AlAs2Ga2P (I-4m2) (uniaxial [100] strain of +1%) was studied in r²SCAN, where its strain energy per atom equals 0.890 meV per atom and its uniaxial stress (tension positive) equals 1.276 GPa.
Within r²SCAN, Cs2F6InLi (P-3m1) (shear strain of +1.5% between the [11-20] and [0001] directions) is found to have a strain energy per atom of 0.077 meV per atom and a τ of 0.089 GPa.
PtRu (P4/mmm) (shear strain of +2.25% between the [100] and [001] directions) was studied in PET-OMAD-S (machine-learned potential), where its strain energy per atom equals 4.463 meV per atom and its τ equals 4.465 GPa.
Within PET-OMat-S (machine-learned potential), Al2PSb (R3m) (under biaxial strain of +2.4% in the (0001) plane, other dimensions fixed) is found to have a strain energy per atom of 12.44 meV per atom and a mean biaxial stress (tension positive) of 3.147 GPa.
tetragonal PtS (shear strain of +0.75% between the [110] and [001] directions) was studied in GFN1-xTB (tight binding) (remark: doubtful: it relaxed to a cell whose proportions differ from the given one's by over 8%), where its strain energy per atom equals 0.057 meV per atom and its τ equals 0.138 GPa.
Within HISS, AgInSn2 (P4/mmm) (shear strain of +4.5% between the [100] and [001] directions) (remark: doubtful) is found to have a strain energy per atom of 1.683 meV per atom.
O8SnSrV2 (P-3m1) (under biaxial strain of -4.5% in the (11-20) plane, other dimensions fixed) was studied in r²SCAN, where its strain energy per atom equals 37.19 meV per atom and its mean biaxial stress (tension positive) equals -9.485 GPa.
Ge5S5SnTe (P3m1) (under biaxial strain of -1.2% in the (0001) plane) was studied in rVV10, where its strain energy per atom equals 1.016 meV per atom and its mean biaxial stress (tension positive) equals -0.563 GPa.
Al4As3GaN2 (R3m) (under biaxial strain of +1.5% in the (0001) plane, other dimensions fixed) was studied in PET-MAD-S 1.6 (machine-learned potential), where its strain energy per atom equals 4.860 meV per atom and its mean biaxial stress (tension positive) equals 2.889 GPa.
Within GAM, stannite Cu2Se4SnZn (uniaxial [110] strain of -2.4%) is found to have a strain energy per atom of 3.088 meV per atom and a uniaxial stress (tension positive) of -1.558 GPa.
Within r²SCAN-L, CdSe3TeZn3 (Pmm2) (uniaxial [010] strain of +2.4%) is found to have a strain energy per atom of 2.819 meV per atom and a uniaxial stress (tension positive) of 1.430 GPa.
half-Heusler PdSbY (F-43m) (under biaxial strain of -3.6% in the (001) plane) was studied in optB86b-vdW, where its strain energy per atom equals 32.40 meV per atom and its mean biaxial stress (tension positive) equals -6.342 GPa.
wurtzite InSb (uniaxial [0001] strain of -0.75%) was studied in r²SCAN, where its strain energy per atom equals 0.489 meV per atom and its uniaxial stress (tension positive) equals -0.601 GPa.
Ag2ZnSiS4 (Pmn21) (+2% biaxial strain in the (001) plane, other dimensions held) was studied in r²SCAN, where its strain energy per atom equals 7.247 meV per atom and its mean biaxial stress (tension positive) equals 2.671 GPa.
AlInP2 (I-42d) (under biaxial strain of +3% in the (001) plane, other dimensions fixed) was studied in MS-PBEl, where its strain energy per atom equals 19.59 meV per atom and its mean biaxial stress (tension positive) equals 4.458 GPa.
AlN (P42/mnm) (uniaxial [110] strain of -3%) was studied in PBEsol+D3(BJ), where its strain energy per atom equals 8.891 meV per atom and its uniaxial stress (tension positive) equals -8.754 GPa.
Within PET-OMat-S (machine-learned potential), V2IrC (R3m) (-0.5% uniaxial strain along [11-20]) is found to have a strain energy per atom of 0.296 meV per atom and a uniaxial stress (tension positive) of -1.771 GPa.
Within SevenNet-0 (machine-learned potential), Heusler AlCo2Ti (Fm-3m) (under biaxial strain of +3.6% in the (001) plane) is found to have a strain energy per atom of 13.13 meV per atom and a mean biaxial stress (tension positive) of 5.224 GPa.
Within PET-OMat-S (machine-learned potential), AlBiGaSb (Cc) (shear strain of +3% between the [001] and [010] directions) is found to have a strain energy per atom of 2.254 meV per atom and a τ of 0.779 GPa.
Ga2InP2Sb (Imm2) (ε = -2.25% along [010], all other strain components zero) was studied in PBEsol, where its strain energy per atom equals 4.921 meV per atom and its uniaxial stress (tension positive) equals -2.927 GPa.
monoclinic Ba2BiO6Ta (uniaxial [001] strain of -1%) was studied in BEEF-vdW, where its strain energy per atom equals 0.852 meV per atom and its uniaxial stress (tension positive) equals -1.568 GPa.
I5In4Rb (I4/m) (under biaxial strain of +2.25% in the (001) plane, other dimensions fixed) was studied in PET-OMAD-S (machine-learned potential), where its strain energy per atom equals 5.357 meV per atom and its mean biaxial stress (tension positive) equals 0.860 GPa.
C7Si4Ti3 (R3m) (under biaxial strain of +2% in the (10-10) plane) was studied in PET-OMat-S (machine-learned potential), where its strain energy per atom equals 11.10 meV per atom and its mean biaxial stress (tension positive) equals 7.369 GPa.
Within r²SCAN, AgAlS2 (P3m1) (under biaxial strain of -0.8% in the (11-20) plane) is found to have a strain energy per atom of 1.313 meV per atom and a mean biaxial stress (tension positive) of -1.427 GPa.
Within PET-OMat-S (machine-learned potential), wurtzite AlAs (uniaxial [0001] strain of -1.2%) is found to have a strain energy per atom of 1.411 meV per atom and a uniaxial stress (tension positive) of -1.572 GPa.
beta-cristobalite O2Si (I-42d) (under biaxial strain of +1.5% in the (110) plane) was studied in PBEsol, where its strain energy per atom equals 1.723 meV per atom and its mean biaxial stress (tension positive) equals 1.194 GPa.
Within Buckingham (force field), anatase TiO2 (I41/amd) (+1.5% uniaxial strain along [110]) is found to have a strain energy per atom of 1.267 meV per atom and a uniaxial stress (tension positive) of 2.408 GPa.
BeCdS4Zn2 (P3m1) (shear strain of +4.5% between the [1-100] and [0001] directions) was studied in PBEsol, where its strain energy per atom equals 3.068 meV per atom and its τ equals 1.135 GPa.
Within WC, galena (PbS) (Fm-3m) (under biaxial strain of +2% in the (111) plane) is found to have a strain energy per atom of 5.340 meV per atom and a mean biaxial stress (tension positive) of 1.621 GPa.
Within rigid-ion Morse (force field), Al2MgO4 spinel (uniaxial [110] strain of +1%) is found to have a strain energy per atom of 0.631 meV per atom and a uniaxial stress (tension positive) of 2.135 GPa.
AsMg2P3Sn2 (C2) (under biaxial strain of +0.75% in the (001) plane) was studied in r²SCAN, where its strain energy per atom equals 0.882 meV per atom and its mean biaxial stress (tension positive) equals 0.732 GPa.
Sc3CoIn2 (P4/mmm) (+1.2% biaxial strain in the (110) plane) was studied in PET-OMat-S (machine-learned potential), where its strain energy per atom equals 2.565 meV per atom and its mean biaxial stress (tension positive) equals 1.645 GPa.